First-principles data

Crystal & Space group & System & Functional & E$_{surf}$ [J m⁻²] \\
\hline
Ba$_{3}$Ge$_{4}$(100) & Immm & 10.6 Å thick film & PET-MAD-S 1.6 (machine-learned potential) & 0.48 \\
Hf$_{2}$Ta$_{3}$(001) & C2/m & 5.8 Å thick film & r²SCAN & 2.36 \\
ordered LaIn$_{0.5}$Ga$_{0.5}$(110) & P4/mmm & 10.7 Å thick film & PBEsol & 0.89 \\
InAl$_{2}$P$_{2}$As(010) & Cm & 4.0 Å thick film & PBEsol & 0.68 \\
orthorhombic perovskite samarium scandate(100) & - & 5.7 Å thick film & PBEsol & 1.15 \\
PdAu2Zn6 & C2/m & (100) surface, 4.2 Å film & PBEsol & 1.29 \\
Ti$_{4}$FeZn(101) & P4/mmm & 11.3 Å thick film & PBEsol & 2.33 \\
cesium hexachlorocerate(IV) & P$\bar{3}$m1 & (0001)-oriented surface, 12.0 Å thick film & PBEsol & 0.06 \\